formula; system; theory; remark; E_pot − E_pot(slab at rest, projectile at ∞) [eV]
(0001) face of α-quartz SiO2 bearing 9.7 geminal Si–OH per nm², after 2.8 HCl per nm² were added; one impact of a neutral 25 eV Ar atom, along the normal, aimed 0.1 Å from the highest Si atom, closest distance of the line 1.83 Å to H 1.2 Å above the top and 1.46 Å to H 0.7 Å above the top, with the slab at 0 K, when the force on the projectile is greatest; RPBE on r2SCAN geometries; "not checked against measurements; one trajectory, not a mean"; 9.79